the reaction NbCl5(g) + 13/8 Si2H6(g) → NbSi2(s) + 5/4 SiCl4(g) + 39/8 H2(g) by optB88-vdW//rev-vdW-DF2 (remark: this method missed its lab check, putting depositions too far uphill) → ΔE_elec of reaction -2.03 eV, Gibbs free energy of reaction at 200 °C and 1 bar partial pressure of each gas -3.69 eV, Gibbs free energy of reaction at 300 °C and 1 bar partial pressure of each gas -4.00 eV, Gibbs free energy of reaction at 400 °C and 1 bar partial pressure of each gas -4.31 eV